Calculated properties

Bi$_{2}$CrVO$_{8}$ (I$\bar{4}$) / r2SCAN+U / enthalpy of formation: -1.8 eV atom⁻¹
NaPtGa$_{2}$ (P$\bar{3}$m1) / r2SCAN+rVV10 / total magnetic moment per atom: 0.0 μB per atom
V$_{2}$O$_{5}$ (P4/n) / a fit to the RPA's screening (on r2SCAN's bands) / inverse screening radius: 1.33 Å⁻¹
ReAg$_{63}$Al$_{8}$ (I4/mmm) / r²SCAN / enthalpy of formation: 0.0 eV atom⁻¹
Mg$_{15}$AlTe$_{8}$Se$_{8}$ (Cm) / HSEsol / enthalpy of formation: -1.1 eV atom⁻¹
Sm$_{3}$NiAlO$_{7}$ (P6$_{3}$) / HSE (remark: 4f levels left out) / computed E$_{gap}$: 4.7 eV
Cu6Au3Si (C2/m), (001) surface, slab: large / the study of adsorption in BEEF-vdW (on RPBE's structures) / BEEF-vdW error estimate for E$_{ads}$(H): 0.12 eV / BEEF-vdW error estimate for E$_{ads}$(O): 0.26 eV / BEEF-vdW error estimate for the adsorption energy of hydrogen relative to that of oxygen: 0.19 eV
Ta$_{4}$WMo$_{2}$As$_{2}$ (I4/mmm) / r2SCAN+rVV10 / atomic volume: 17 Å³/atom